DFT results

crystal  space group  theory  calculated band gap [eV]  measured
La8Ga16O35Se  Cm  r2SCANh  3.43  -
ramsdellite TiO2  -  DFT-HSE06  4.13  TiO2 (phase not stated): band gap = 3.05 eV (at T above 800 K)
AuNb7S16  P2/c  r2SCAN+rVV10  0.00  -
Mg3AsN  Cmcm  DFT-HSE06  0.00  -
MnP-type RhSi  -  DFT-HSE06  0.00  -
BaMoS4  I41/a  DFT-HSE06  1.68  -
tetragonal ordered K0.75Na0.25Ir2ZnGe2  No. 99  DFT-r2SCAN  0.00  -
tetragonal Ca3Ag8PbV16O48  No. 89  r2SCANh  2.98  -
AgMgCdAlTe4  I-4  HSE06+D3  2.21  -
orthorhombic Cd14SnSe16  No. 35  DFT-HSE06  1.41  -
orthorhombic Mg3TeSe2  No. 44  DFT-HSE06  2.95  -
monoclinic CsNaSiAs2  No. 12  DFT-HSE06  1.59  -